NbReSi in P31m, As substituting for Si (6-fold site), 1 in 9 by GGA-PBE -> energy of substitution 1.23 eV
Ge₃N₄ in I4̄3d, neutral N vacancy, 28-atom cell by GGA-PBE -> average outward displacement of the defect's nearest neighbors -0.082 Å, largest host-atom relaxation distance 0.122 Å
ZrSnS₂Se₂ in Pm, sheet, 3 layers by r2SCAN+rVV10 -> average DOS within approximately ±0.2 eV of the Fermi level 0.122 states/eV per atom
WMo₃Te₆S₂ in Pm by rev-vdW-DF2 -> hole effective mass (harmonic mean over directions) 1.815 m_0, excess enthalpy over a mechanical mixture of Pmm2 WMo₃Te₈ and Pmm2 WMo₃S₈ 31.82 meV/atom
PtNiSi in F4̄3m by MACE-MPA-0 (machine-learned potential) -> formation energy -0.61 eV atom⁻¹
corundum-type In₂O₃ in R3̄c by LDA -> theoretical largest energy gap near the Fermi level 0.835 eV, theoretical gap between the highest occupied and lowest unoccupied levels 0.835 eV; vs observed: band gap 3.0 eV (corundum type, approximate)
BaSrTa₂O₆ in P4/mmm, O-site N (site 1 of 3), 16.7% N by PW91+SOC (remark: doubtful) -> average DOS within approximately ±0.4 eV of the Fermi level 0.192 states/eV per atom
BeZnO2 in P3m1, (11-20) surface, 5.9 Å film by rSCAN -> theoretical energy gap 3.02 eV
Ni₄SiGeO₈ in F4̄3m by LDA -> largest single-site spin moment (m_max) 1.531 μ_B
ordered Mg₀.₅Zn₀.₅O in Pmn2₁, (100)-oriented surface, 4.9 Å film by GGA-PBEsol -> ⟨d_NN⟩ 1.903 Å, separation of the film's two opposite outermost atomic planes 3.285 Å, minimum interatomic distance 1.869 Å
VPBr in P6₃mc, sheet, 4 layers by r2SCAN+rVV10 (remark: doubtful) -> work function Φ 5.46 eV
CdSiNSb in P3m1, (11-20) surface, 5.9 Å film by r²SCAN -> ⟨d_NN⟩ 2.020 Å, separation of the film's two opposite outermost atomic planes 4.660 Å, minimum interatomic distance 1.627 Å
CdZnSSe in P3m1, Zn-site Al (site 3 of 3), 1 in 9 by GGA-PBE (remark: doubtful: it includes the strain energy of another functional's geometry) -> energy of substitution 0.46 eV
ordered Hf₀.₇₅Zr₀.₂₅O₂ in I4̄2m, neutral O vacancy (next to 1 Hf and 1 Zr), 24-atom cell, from the pure elements by GGA-PBE -> formation energy 5.99 eV
rock-salt CaSe by GW (G₀W₀@PBE) -> theoretical energy gap 3.51 eV; vs observed: band gap 3.85 eV (NaCl type, single crystal, 2 K, indirect, X conduction band to Γ valence band)
Cd3HgS3Se in P3m1, In substituting for Cd (site 3 of 3), 8.33% In by GGA-PBEsol -> theoretical largest energy gap near the Fermi level 0.234 eV, theoretical gap between the highest occupied and lowest unoccupied levels 0.000 eV